DFT results

With DFT-PBE, we obtain for a neutral vacancy on the W sublattice (V_W) in a sheet of WSSe (36-atom supercell, elemental reference states) (remark: doubtful: it includes the strain energy of another functional's geometry) a formation energy of 5.82 eV.
With PET-OMat-S (machine-learned potential), we obtain for neutral Cl on the N site (Cl_N) in Cu4BN2Cl [P4/mmm] (32-atom supercell, elemental reference states) a formation energy of 2.03 eV.